Calculated properties

* wurtzite GaN (P63mc), Nb on Ga's site, in its lowest form at each charge: hybrid DFT (HSE06) (remark: not checked against measurements) relaxation volume (charge +2, Fermi level at the valence band top) 6.5 Å³, relaxation volume (charge +2, Fermi level at the conduction band bottom) 18.7 Å³, slope of the formation energy with tensile biaxial strain in the (001) plane (charge +2, Fermi level at the valence band top) -202 meV/%, slope of the formation energy with tensile strain under uniaxial stress along [100] (charge +2, Fermi level at the valence band top) -69 meV/%
* monoclinic hafnia, silicon–titanium complex (Si$_{\mathrm{Hf}}$–Ti$_{\mathrm{Hf}}$), lowest-energy structure taken separately for each charge: DD-r2SCAN (remark: not checked against measurements) relaxation volume (charge 0) -3.4 Å³, slope of the formation energy with tensile biaxial strain in the (001) plane (charge 0) 198 meV/%, slope of the formation energy with tensile strain under uniaxial stress along [100] (charge 0) -9 meV/%
* diamond-cubic Ge (Fd-3m), S on Ge's site next to S on Ge's site, in its lowest form at each charge: DFT (r2SCAN) relaxation volume (charge +2, Fermi level at the valence band top) 6.1 Å³, relaxation volume (charge +2, Fermi level at the conduction band bottom) 21.0 Å³, slope of the formation energy with tensile biaxial strain in the (001) plane (charge +2, Fermi level at the valence band top) -35 meV/%, slope of the formation energy with tensile strain under uniaxial stress along [110] (charge +2, Fermi level at the valence band top, minimum over orientations) -77 meV/%, slope of the formation energy with tensile strain under uniaxial stress along [110] (charge +2, Fermi level at the valence band top, maximum over orientations) 42 meV/%
* 4H-silicon carbide, complex formed by a carbon antisite on the silicon site and a vanadium-on-silicon substitution, lowest-energy structure taken separately for each charge: DFT (r2SCAN) (remark: not checked against measurements) relaxation volume (charge +1, Fermi level at the valence band top) -7.6 Å³, relaxation volume (charge +1, Fermi level at the conduction band bottom) -7.3 Å³, slope of the formation energy with tensile biaxial strain in the (001) plane (charge +1, Fermi level at the valence band top) 175 meV/%, slope of the formation energy with tensile strain under uniaxial stress along [100] (charge +1, Fermi level at the valence band top) 70 meV/%